First-principles data

Ba2ScTaO6 (Pmm2), +1.5% axial strain in the [100] direction
functional: GGA-PBEsol
remark: doubtful
hole mass (harmonic mean over directions): 1.643 m_e

Al3InN4 (I4/mmm)
functional: PET-OMAD-S (machine-learned potential)
elastic constant C44: 205.3 GPa
Poisson's ratio (Hill average): 0.226
longitudinal speed of sound in a polycrystal: 8.922 km/s
transverse speed of sound in a polycrystal: 5.311 km/s
elastic Debye temperature: 825.6 K